Relaxed structures from a DFT study of these cases:
- Fe on Ga's site with added H near the interface of amorphous HfO2 on amorphous InGaZnO4
- Fe on Ga's site near the interface of amorphous HfO2 on amorphous InGaZnO4

They can include metastable forms and reference structures, such as a clean host or a free molecule. Learned potentials proposed many of the starting structures, and made any amorphous part.

A periodic cell (FeGa19HHf40In20O160Zn20, charge +3, net moment 1 μB), relaxed in r2SCAN:
261
Lattice="11 0 0 0 11 0 0 0 26.3517" pbc="T T T"
O 7.79 1.021 0.066
O 5.971 8.383 0.13
In 1.68 9.338 0.226
O 5.131 0.078 0.461
O 4.298 5.717 0.458
Ga 0.886 4.366 0.717
O 3.364 8.241 0.72
In 9.428 2.186 0.84
O 10.389 5.642 0.923
Zn 5.208 2.021 0.988
O 0.151 8.016 1.112
Zn 6.947 7.539 1.623
O 7.574 9.762 1.558
O 7.136 5.444 1.71
In 4.795 9.575 1.83
O 0.706 10.336 1.849
In 1.871 1.061 1.901
O 1.885 5.45 1.938
In 9.656 9.588 1.858
O 0.873 2.938 2.048
Zn 7.213 0.585 2.091
O 3.659 2.147 2.223
Ga 8.965 5.527 2.246
O 6.609 2.441 2.329
O 8.751 7.462 2.344
In 3.567 6.688 2.436
Ga 0.587 6.778 2.425
O 9.226 3.678 2.609
O 9.204 0.902 2.657
O 5.332 7.776 2.846
Zn 2.888 3.77 2.898
Zn 6.13 4.209 2.894
O 3.157 10.437 2.862
O 1.874 7.835 3.203
O 4.458 4.883 3.484
O 5.815 10.871 3.455
O 10.434 5.937 3.649
Ga 1.533 9.639 3.587
Zn 4.185 0.937 3.732
Zn 8.121 2.479 3.782
In 0.075 3.871 3.805
O 10.302 9.328 3.936
O 1.187 0.627 4.118
In 9.108 7.617 4.537
In 10.151 0.408 4.599
O 1.969 4.022 4.63
O 7.632 6.005 4.597
In 5.792 7.18 4.809
Ga 6.79 10.373 4.903
O 6.776 3.279 5.01
O 3.656 6.798 4.987
O 7.274 8.656 5.054
O 10.177 2.657 5.208
O 8.142 0.658 5.269
O 3.738 1.722 5.443
O 1.997 9.426 5.47
In 3.632 4.752 5.602
Ga 7.245 4.798 5.93
Zn 5.472 2.143 6.009
In 1.984 0.616 6.091
Ga 2.957 8.01 6.138
O 5.97 0.069 6.446
O 5.584 5.544 6.387
O 9.928 7.529 6.489
O 10.895 10.762 6.544
Zn 0.359 8.831 6.744
O 4.71 8.477 6.756
Ga 10.666 3.085 6.93
Ga 7.795 0.998 7.089
O 8.341 4.927 7.42
O 0.086 4.783 7.491
O 1.824 7.46 7.474
Ga 4.794 10.148 7.517
O 1.03 1.944 7.599
O 6.543 2.314 7.648
Ga 9.775 6.126 7.618
O 3.219 4.29 7.691
O 3.056 10.723 7.738
O 9.241 2.187 7.781
Zn 5.517 6.973 7.755
Zn 1.76 5.631 8.142
O 8.379 10.693 8.261
In 10.403 0.443 8.488
O 7.138 7.357 8.713
Zn 2.311 2.628 8.808
In 7.887 3.47 8.942
O 0.581 9.633 8.966
Zn 5.681 1.419 9.229
O 5.512 10.478 9.213
Ga 4.371 4.445 9.289
O 4.509 6.304 9.261
Ga 2.39 9.852 9.252
O 10.223 6.719 9.38
In 7.469 9.246 9.389
O 4.144 2.558 9.53
O 3.705 8.665 9.824
O 6.202 4.463 9.999
O 2.337 5.315 10.102
Ga 10.853 8.373 10.142
O 7.211 1.901 10.294
O 10.2 0.998 10.467
Ga 3.126 7.011 10.54
In 6.341 6.597 10.56
O 3.01 10.954 10.615
O 8.968 3.971 10.672
O 9.226 9.116 10.697
O 1.651 2.49 10.758
Ga 9.652 5.683 10.829
Fe 4.597 9.893 10.933
O 1.419 7.901 11.046
O 6.226 8.815 11.085
In 8.4 0.588 11.384
Zn 0.813 0.718 11.534
In 3.625 1.795 11.534
Ga 1.758 4.217 11.559
O 8.205 6.492 11.617
O 5.407 0.491 11.723
Zn 6.896 3.344 11.703
O 3.658 3.882 11.93
O 0.053 5.065 11.865
O 4.534 6.711 11.88
In 9.87 3.2 12.515
O 4.072 9.405 12.519
O 0.475 10.036 12.514
H 5.474 0.279 12.664
In 8.679 8.469 12.7
O 8.053 2.136 12.895
Ga 4.485 5.172 12.87
Ga 1.148 8.362 12.94
O 6.219 4.506 13.108
O 8.174 10.508 13.109
O 0.053 1.655 13.182
Zn 5.463 8.188 13.206
O 10.494 7.478 13.282
O 2.981 1.018 13.369
O 1.463 3.959 13.482
O 2.064 6.749 13.479
Zn 7.737 5.805 13.648
O 7.165 7.641 13.783
O 9.437 4.658 13.948
Zn 10.637 10.829 14.013
Hf 0.326 5.684 14.086
Zn 3.289 10.254 14.229
Hf 1.727 2.187 14.428
Hf 7.729 0.979 14.718
O 4.25 5.501 14.672
O 1.866 8.903 14.76
O 5.917 2.277 15.085
O 4.669 8.283 15.05
Hf 3.014 7.125 15.297
O 9.363 0.032 15.418
Hf 5.652 4.232 15.393
O 0.988 0.371 15.57
O 7.306 5.256 15.596
O 8.754 2.454 15.745
O 3.197 2.742 15.779
O 0.468 2.89 15.838
O 1.688 5.581 15.837
O 10.259 6.071 15.826
O 6.431 10.851 15.759
O 3.855 10.636 16.059
Hf 9.123 4.422 16.169
Hf 4.719 1.331 16.505
Hf 5.686 9.137 16.637
Hf 10.351 1.36 16.703
Hf 1.151 9.67 16.767
O 7.37 8.111 16.945
O 2.276 7.841 17.111
O 10.684 8.235 17.158
O 5.413 4.319 17.331
Hf 1.875 3.441 17.376
Hf 0.557 6.398 17.431
O 10.817 4.308 17.597
O 4.902 7.415 17.716
O 10.497 10.624 17.842
O 8.241 4.739 17.934
O 5.907 1.497 18.074
Hf 6.642 6.197 18.113
Hf 8.928 8.779 18.138
O 3.491 2.331 18.246
O 2.287 10.25 18.247
O 1.044 1.889 18.308
O 9.335 2.01 18.335
O 2.063 5.186 18.539
O 5.123 9.882 18.535
O 7.947 10.453 18.611
Hf 3.492 8.506 18.974
Hf 5.224 3.263 19.159
O 8.017 7.236 19.204
Hf 9.756 3.848 19.297
O 10.529 6.109 19.293
Hf 2.528 0.853 19.586
Hf 9.57 0.456 19.651
O 5.751 5.391 19.683
O 1.605 7.796 19.676
Hf 6.259 0.214 19.762
O 9.907 8.877 19.986
O 6.824 2.592 20.194
O 4.53 1.276 20.346
Hf 1.324 5.78 20.368
O 0.456 0.201 20.544
O 8.57 4.842 20.543
O 4.219 7.635 20.64
O 2.936 9.96 20.57
O 0.408 4.006 20.65
O 9.631 2.245 20.786
O 4.122 3.849 20.752
Hf 9.197 6.753 20.883
O 8.034 0.195 20.969
Hf 0.727 9.148 21.018
O 2.222 1.998 21.287
O 5.925 9.908 21.461
Hf 4.615 5.742 21.551
O 0.1 7.007 21.747
Hf 0.343 2.23 21.848
Hf 7.514 3.587 21.777
O 7.845 7.816 21.914
O 2.499 5.957 21.974
Hf 4.102 9.238 22.223
Hf 4.08 2.319 22.253
O 6.423 5.222 22.323
Hf 7.831 9.791 22.422
O 2.012 8.695 22.575
O 10.015 9.571 22.557
O 3.953 0.228 22.821
O 6.102 2.432 22.874
O 8.859 5.6 22.902
O 4.072 4.283 23.142
O 5.02 7.383 23.127
O 8.656 2.875 23.294
O 0.576 0.818 23.442
Hf 1.466 6.97 23.441
O 0.354 3.4 23.506
Hf 7.18 6.727 23.575
O 8.454 0.105 24.025
O 7.187 8.748 24.143
O 3.23 2.153 24.267
Hf 9.665 4.394 24.34
Hf 10.349 10.427 24.363
O 6.058 0.274 24.542
O 3.85 9.284 24.523
Hf 7.238 1.967 24.571
O 0.015 6.04 24.587
O 2.879 6.327 24.729
Hf 4.068 0.265 24.849
O 0.555 8.639 24.879
Hf 1.151 2.074 25
O 5.735 5.79 25.003
Hf 3.974 4.268 25.072
O 8.388 6.342 25.32
Hf 4.464 7.469 25.303
O 5.529 3.028 25.697
O 8.233 3.553 25.658
Hf 7.203 10.011 25.802
O 10.719 0.837 25.905
Hf 10.091 7.287 25.868
O 9.241 9.258 25.912
O 10.737 3.367 25.958
O 2.247 3.693 25.995
O 2.326 0.417 26.105
Zn 6.942 4.862 26.236

A periodic cell (FeGa19HHf40In20O160Zn20, charge +4), relaxed in r2SCAN:
261
Lattice="11 0 0 0 11 0 0 0 26.3517" pbc="T T T"
O 7.848 1.018 0.113
O 6.051 8.403 0.14
In 1.714 9.314 0.234
O 4.396 5.71 0.437
O 5.167 0.109 0.476
Ga 0.887 4.347 0.715
O 3.433 8.266 0.669
In 9.53 2.183 0.883
O 10.385 5.606 0.878
Zn 5.206 2.057 0.998
O 0.195 7.968 1.136
Zn 6.958 7.511 1.632
O 7.599 9.79 1.58
O 7.168 5.43 1.708
In 4.822 9.571 1.821
In 1.882 1.055 1.897
In 9.702 9.563 1.858
O 0.755 10.297 1.868
O 0.751 2.851 1.984
O 1.844 5.367 2.011
Zn 7.237 0.617 2.051
O 3.652 2.174 2.215
Ga 9.004 5.516 2.204
In 3.637 6.601 2.204
O 8.753 7.458 2.315
O 6.621 2.43 2.36
Ga 0.655 6.786 2.493
O 9.22 3.674 2.622
O 9.218 0.87 2.652
O 5.331 7.758 2.821
Zn 2.949 3.791 2.932
O 3.216 10.465 2.863
Zn 6.205 4.224 2.958
O 2.001 7.83 3.151
O 5.869 10.905 3.392
O 4.511 4.889 3.515
O 10.434 5.946 3.637
Ga 1.631 9.624 3.575
Zn 4.231 0.969 3.72
In 0.097 3.862 3.769
Zn 8.181 2.475 3.863
O 10.28 9.289 3.931
O 1.209 0.621 4.1
In 9.07 7.604 4.534
In 10.175 0.368 4.578
O 1.972 3.971 4.629
O 7.588 6.004 4.603
In 5.729 7.163 4.796
Ga 6.813 10.375 4.859
O 6.787 3.292 5.035
O 3.63 6.765 5.049
O 7.234 8.644 5.022
O 8.159 0.661 5.248
O 10.158 2.664 5.17
O 3.748 1.748 5.423
O 2.022 9.43 5.453
In 3.615 4.745 5.62
Zn 5.471 2.157 6.033
Ga 7.224 4.82 5.964
In 1.998 0.635 6.073
Ga 2.948 8.01 6.155
O 5.953 0.088 6.361
O 5.571 5.542 6.452
O 9.908 7.529 6.481
O 10.919 10.758 6.507
Zn 0.345 8.829 6.748
O 4.7 8.486 6.753
Ga 10.654 3.094 6.891
Ga 7.763 0.984 7.074
O 0.078 4.787 7.479
O 8.315 4.958 7.459
O 1.808 7.501 7.5
Ga 4.787 10.179 7.461
O 1.019 1.961 7.557
Ga 9.777 6.126 7.61
O 9.231 2.192 7.745
O 6.516 2.276 7.688
O 3.173 4.333 7.702
O 3.048 10.745 7.746
Zn 5.475 7.004 7.785
Zn 1.722 5.681 8.173
O 8.402 10.675 8.204
In 10.41 0.451 8.428
Zn 2.223 2.711 8.813
In 7.893 3.428 8.931
O 7.023 7.419 8.861
O 0.543 9.615 8.918
O 5.547 10.459 9.105
Ga 4.375 4.44 9.229
Ga 2.349 9.885 9.246
O 4.499 6.309 9.315
Zn 5.643 1.397 9.351
O 10.191 6.745 9.375
In 7.397 9.33 9.38
O 4.088 2.586 9.514
O 3.714 8.775 9.894
O 6.188 4.409 9.963
O 2.258 5.449 10.117
Ga 10.805 8.41 10.131
O 7.257 1.87 10.308
O 10.287 0.967 10.417
Ga 3.126 7.074 10.548
In 6.356 6.453 10.598
O 1.569 2.655 10.722
O 8.946 3.982 10.679
O 9.149 9.136 10.691
O 2.662 10.973 10.723
Ga 9.626 5.699 10.813
O 1.391 7.972 11.05
Fe 4.443 10.043 11.085
O 6.177 9.169 11.295
O 5.129 0.574 11.387
In 8.53 0.604 11.375
Zn 0.841 0.566 11.539
In 3.457 1.899 11.515
Ga 1.706 4.337 11.56
O 8.196 6.515 11.632
Zn 6.914 3.309 11.707
O 0.004 5.132 11.887
O 4.603 6.783 11.901
O 3.575 3.982 11.964
H 6.659 9.752 11.956
In 9.9 3.219 12.508
O 0.211 9.912 12.512
O 3.976 9.432 12.602
In 8.731 8.472 12.737
O 8.059 2.116 12.888
Ga 4.496 5.21 12.883
Ga 1.101 8.327 12.944
O 7.816 10.452 12.934
O 10.964 1.568 13.114
O 6.234 4.529 13.07
O 2.817 1.066 13.343
Zn 5.419 8.179 13.313
O 2.062 6.71 13.434
O 10.461 7.441 13.357
O 1.315 3.914 13.504
Zn 7.76 5.811 13.713
O 7.168 7.651 13.777
O 9.426 4.618 13.985
Zn 10.52 10.789 14.011
Hf 0.291 5.682 14.13
Zn 3.204 10.332 14.214
Hf 1.557 2.163 14.471
Hf 7.466 0.97 14.62
O 4.297 5.528 14.692
O 1.847 8.887 14.704
O 5.72 2.268 15.039
O 4.67 8.317 15.126
Hf 3.008 7.135 15.264
O 9.086 10.934 15.274
Hf 5.689 4.235 15.409
O 0.779 0.348 15.516
O 7.361 5.215 15.632
O 8.484 2.371 15.719
O 6.156 10.845 15.717
O 2.978 2.678 15.836
O 1.679 5.634 15.812
O 0.165 2.829 15.862
O 10.238 6.024 15.884
O 3.437 10.728 16.081
Hf 9.198 4.296 16.191
Hf 4.584 1.284 16.516
Hf 10.069 1.211 16.566
Hf 5.804 9.042 16.699
Hf 1.274 9.722 16.753
O 7.495 8.092 16.903
O 2.381 7.868 17.099
O 10.79 8.255 17.138
O 5.413 4.268 17.327
Hf 0.604 6.407 17.443
Hf 1.806 3.375 17.472
O 10.892 4.331 17.63
O 5.034 7.385 17.772
O 10.491 10.617 17.787
O 8.305 4.663 17.945
O 5.873 1.463 18.04
Hf 6.734 6.124 18.141
Hf 9.024 8.765 18.136
O 9.36 2.012 18.282
O 3.494 2.287 18.258
O 2.259 10.248 18.345
O 2.12 5.158 18.542
O 5.138 9.887 18.495
O 1.05 1.952 18.577
O 7.99 10.437 18.566
Hf 3.55 8.495 18.99
Hf 5.228 3.215 19.156
O 8.095 7.205 19.186
Hf 9.831 3.818 19.304
O 10.586 6.111 19.306
Hf 9.655 0.451 19.629
Hf 6.316 0.232 19.747
Hf 2.561 0.846 19.664
O 5.827 5.311 19.684
O 1.668 7.769 19.663
O 9.98 8.9 19.971
O 6.847 2.5 20.166
O 4.564 1.265 20.362
Hf 1.391 5.766 20.372
O 8.625 4.806 20.543
O 0.498 0.174 20.589
O 4.28 7.595 20.63
O 2.998 9.921 20.599
O 0.444 4.019 20.695
O 9.668 2.232 20.763
O 4.164 3.826 20.778
O 8.11 0.171 20.931
Hf 9.263 6.727 20.895
Hf 0.801 9.123 21.018
O 2.267 1.984 21.369
O 5.978 9.92 21.441
Hf 4.682 5.715 21.57
Hf 7.556 3.523 21.731
O 0.172 7.024 21.738
Hf 0.375 2.235 21.864
O 7.892 7.83 21.862
O 2.561 5.935 21.982
Hf 4.176 9.215 22.236
Hf 4.122 2.325 22.3
O 6.517 5.186 22.289
Hf 7.9 9.783 22.401
O 2.075 8.689 22.595
O 10.044 9.559 22.579
O 4.034 0.219 22.829
O 6.161 2.413 22.887
O 8.966 5.651 22.858
O 5.087 7.367 23.084
O 4.157 4.283 23.193
O 8.699 2.901 23.285
Hf 1.53 6.96 23.441
O 0.597 0.81 23.452
O 0.398 3.396 23.51
Hf 7.25 6.717 23.543
O 8.489 0.114 24.05
O 7.236 8.752 24.127
O 3.254 2.116 24.281
Hf 9.691 4.417 24.359
Hf 10.394 10.421 24.376
O 3.959 9.261 24.502
O 6.098 0.307 24.59
Hf 7.285 2.001 24.584
O 0.093 6.025 24.594
O 2.956 6.333 24.709
Hf 4.098 0.238 24.865
O 5.878 5.831 24.889
O 0.593 8.636 24.891
Hf 1.189 2.07 24.994
Hf 3.995 4.342 25.155
O 8.48 6.322 25.26
Hf 4.572 7.426 25.302
O 5.57 3.072 25.728
O 8.242 3.576 25.658
Hf 7.261 10.009 25.78
O 10.771 0.822 25.928
O 10.754 3.359 25.919
Hf 10.149 7.269 25.865
O 9.28 9.25 25.944
O 2.271 3.683 26.012
O 2.365 0.382 26.114
Zn 6.851 4.832 26.251

A periodic cell (FeGa19HHf40In20O160Zn20, charge +4), relaxed in r2SCAN:
261
Lattice="11 0 0 0 11 0 0 0 26.3517" pbc="T T T"
O 7.818 1.014 0.124
O 6.022 8.406 0.152
In 1.696 9.324 0.236
O 4.367 5.711 0.429
O 5.144 0.115 0.474
Ga 0.866 4.351 0.73
O 3.41 8.268 0.667
In 9.496 2.192 0.886
O 10.361 5.605 0.869
Zn 5.178 2.058 1.007
O 0.184 7.966 1.146
Zn 6.938 7.514 1.644
O 7.575 9.79 1.593
O 7.143 5.433 1.723
In 4.811 9.57 1.819
In 1.861 1.067 1.899
In 9.684 9.561 1.87
O 0.739 10.3 1.875
O 0.737 2.861 1.998
O 1.822 5.371 2.033
Zn 7.218 0.615 2.068
O 3.632 2.189 2.23
Ga 8.986 5.518 2.203
In 3.623 6.598 2.201
O 6.611 2.43 2.342
O 8.733 7.457 2.321
Ga 0.647 6.802 2.516
O 9.211 3.681 2.62
O 9.203 0.876 2.659
O 5.307 7.759 2.83
O 3.21 10.483 2.839
Zn 2.946 3.803 2.971
Zn 6.194 4.209 2.985
O 2.001 7.839 3.165
O 5.853 10.907 3.413
O 4.505 4.906 3.527
O 10.421 5.952 3.644
Ga 1.651 9.639 3.577
Zn 4.213 0.975 3.725
In 0.087 3.871 3.78
Zn 8.198 2.461 3.861
O 10.247 9.278 3.941
O 1.206 0.619 4.105
In 10.176 0.35 4.592
O 7.577 5.978 4.604
In 9.046 7.595 4.551
O 1.961 3.969 4.666
In 5.706 7.113 4.795
Ga 6.781 10.346 4.883
O 6.781 3.26 5.009
O 7.196 8.612 5.03
O 3.611 6.748 5.089
O 8.146 0.626 5.24
O 10.122 2.662 5.158
O 3.744 1.748 5.439
O 2.084 9.464 5.442
In 3.589 4.732 5.689
Zn 5.48 2.117 6.028
Ga 7.223 4.777 5.955
In 2.012 0.598 6.091
Ga 2.946 8.023 6.172
O 5.944 0.035 6.412
O 5.556 5.475 6.433
O 9.859 7.527 6.513
O 10.927 10.748 6.521
O 4.694 8.423 6.832
Zn 0.309 8.827 6.798
Ga 10.636 3.091 6.878
Ga 7.809 0.965 7.058
O 8.336 4.887 7.428
O 1.003 1.942 7.514
O 0.091 4.782 7.451
O 1.765 7.525 7.474
Ga 4.811 10.107 7.541
Ga 9.762 6.091 7.609
O 6.557 2.249 7.657
O 9.243 2.171 7.76
O 3.179 4.395 7.822
Zn 5.431 6.874 7.805
O 3.085 10.721 7.799
Zn 1.708 5.734 8.202
O 8.464 10.645 8.151
In 10.438 0.471 8.478
Zn 2.221 2.824 8.662
O 7.082 7.28 8.746
In 7.88 3.404 8.943
O 0.516 9.581 8.889
Zn 5.649 1.36 9.242
In 7.576 9.178 9.225
O 5.659 10.39 9.175
Ga 2.307 9.953 9.307
O 4.084 2.461 9.428
O 4.482 6.302 9.402
O 10.2 6.691 9.386
Ga 4.365 4.386 9.505
O 6.226 4.41 9.988
O 3.721 8.861 9.966
O 2.069 5.729 10.149
Ga 10.831 8.349 10.111
O 7.155 1.855 10.337
O 10.082 0.984 10.476
O 1.504 2.862 10.514
In 6.373 6.497 10.588
Ga 3.143 7.151 10.648
O 2.199 0.134 10.659
O 8.96 3.937 10.654
O 9.189 9.072 10.662
Ga 9.618 5.654 10.832
Fe 4.897 9.759 10.989
O 1.407 8.16 11.112
O 6.368 8.903 11.064
In 3.22 1.836 11.297
In 8.311 0.52 11.415
Ga 1.713 4.437 11.441
O 5.092 0.481 11.484
O 3.72 4.087 11.502
Zn 0.54 0.344 11.559
O 8.193 6.468 11.637
Zn 6.915 3.289 11.733
O 10.983 5.048 11.913
O 4.613 6.802 11.938
H 4.896 0.439 12.442
In 9.937 3.107 12.423
O 4.332 9.424 12.642
O 10.917 9.817 12.676
Ga 4.478 5.165 12.784
In 8.817 8.549 12.769
O 8.116 2.104 12.908
Ga 1.037 8.324 13
O 0.201 1.602 13.11
O 6.19 4.477 13.07
O 7.955 10.488 13.14
O 3.143 1.106 13.288
O 10.467 7.319 13.339
O 1.658 3.959 13.356
O 2.036 6.714 13.424
Zn 5.574 8.16 13.408
Zn 7.789 5.765 13.615
O 7.301 7.63 13.798
O 9.471 4.543 13.943
Hf 0.317 5.589 14.084
Zn 3.364 10.276 14.19
Zn 10.693 10.914 14.171
Hf 1.838 2.232 14.362
O 4.209 5.464 14.582
Hf 7.718 0.969 14.747
O 1.903 8.929 14.656
O 5.957 2.275 15.108
Hf 2.99 7.102 15.226
O 4.706 8.182 15.169
Hf 5.596 4.219 15.386
O 9.338 0.044 15.482
O 7.279 5.218 15.532
O 1.034 0.371 15.577
O 8.795 2.452 15.768
O 3.292 2.766 15.753
O 0.559 2.889 15.762
O 1.706 5.552 15.817
O 10.261 6.041 15.816
O 6.418 10.868 15.836
O 3.841 10.63 16.031
Hf 9.08 4.421 16.147
Hf 4.76 1.302 16.513
Hf 10.396 1.405 16.731
Hf 5.704 9.132 16.702
Hf 1.181 9.677 16.776
O 2.281 7.837 17.049
O 7.388 8.113 16.954
O 10.701 8.236 17.14
Hf 1.913 3.449 17.34
O 5.405 4.358 17.331
Hf 0.558 6.386 17.399
O 10.817 4.259 17.557
O 4.938 7.449 17.826
O 10.527 10.635 17.841
O 8.229 4.744 17.93
O 5.928 1.524 18.093
Hf 6.653 6.202 18.147
Hf 8.955 8.792 18.136
O 3.505 2.341 18.244
O 1.065 1.894 18.263
O 2.305 10.252 18.257
O 9.353 2.002 18.361
O 2.069 5.185 18.509
O 5.119 9.934 18.55
O 7.961 10.455 18.635
Hf 3.505 8.518 19
Hf 5.224 3.279 19.166
O 8.051 7.244 19.203
Hf 9.777 3.85 19.283
O 10.55 6.098 19.264
Hf 2.542 0.864 19.601
Hf 9.587 0.452 19.668
O 5.76 5.389 19.702
O 1.628 7.8 19.663
Hf 6.281 0.253 19.79
O 9.942 8.899 19.978
O 6.816 2.574 20.214
Hf 1.349 5.78 20.345
O 4.531 1.286 20.355
O 0.476 0.219 20.542
O 8.582 4.843 20.525
O 0.429 4.005 20.623
O 2.939 9.97 20.585
O 4.225 7.646 20.662
O 9.621 2.27 20.812
O 4.131 3.854 20.773
Hf 9.227 6.755 20.874
O 8.055 0.211 20.993
Hf 0.759 9.157 21.017
O 2.237 2.007 21.305
O 5.944 9.924 21.474
Hf 4.643 5.745 21.576
O 0.131 7.018 21.722
Hf 7.567 3.561 21.774
Hf 0.352 2.253 21.858
O 7.883 7.835 21.891
O 2.515 5.939 21.963
Hf 4.13 9.229 22.239
Hf 4.091 2.345 22.282
O 6.473 5.204 22.293
Hf 7.862 9.791 22.431
O 2.032 8.7 22.585
O 10.029 9.587 22.568
O 3.998 0.24 22.824
O 6.128 2.442 22.904
O 8.911 5.594 22.856
O 5.05 7.384 23.095
O 4.115 4.301 23.185
O 8.668 2.889 23.343
O 0.575 0.822 23.443
Hf 1.495 6.962 23.426
O 0.37 3.413 23.503
Hf 7.223 6.712 23.553
O 8.461 0.095 24.075
O 7.2 8.748 24.146
O 3.221 2.137 24.269
Hf 9.654 4.425 24.39
Hf 10.375 10.431 24.381
O 3.922 9.279 24.502
O 6.07 0.309 24.589
Hf 7.236 2.018 24.607
O 0.06 6.039 24.583
O 2.925 6.346 24.699
Hf 4.069 0.257 24.859
O 5.852 5.833 24.893
O 0.567 8.648 24.896
Hf 1.16 2.083 24.988
Hf 3.96 4.348 25.149
O 8.466 6.327 25.254
Hf 4.544 7.436 25.296
O 5.531 3.072 25.73
O 8.206 3.587 25.702
Hf 7.239 10.013 25.789
O 10.746 0.828 25.924
O 10.732 3.359 25.927
Hf 10.132 7.277 25.874
O 2.241 3.695 26.013
O 9.258 9.25 25.96
O 2.341 0.401 26.113
Zn 6.798 4.836 26.276
